Calculated properties

## Mg2GeP2Se (space group I-4m2)
hybrid DFT (HSE06) results
computed lowest direct bandgap: 1.38 eV

## MoB2S4 (space group P3)
hybrid DFT (HSE06) results
computed lowest direct bandgap: 2.14 eV
computed SOC-corrected band gap: 1.99 eV

## ordered Mg0.5Hg0.5Te (space group R3m)
hybrid DFT (HSE06) results
computed lowest direct bandgap: 1.03 eV

## Hf4Zr6Rh9AuPb2Bi8 (space group P-4)
hybrid DFT (HSE06) results
computed lowest direct bandgap: 1.19 eV

## Ba2RuC18H18Cl6 (space group P-3)
hybrid DFT (HSE06) results
computed lowest direct bandgap: 3.41 eV
computed SOC-corrected band gap: 3.29 eV

## half-Heusler TiCoAs
hybrid DFT (HSE06) results
computed lowest direct bandgap: 2.70 eV

## Ba4Y3AgAl4O15 (space group P63mc)
hybrid DFT (HSE06) results
computed lowest direct bandgap: 4.69 eV

## Ga4GeSiTe2 (space group I-42m)
hybrid DFT (HSE06) results
computed lowest direct bandgap: 1.51 eV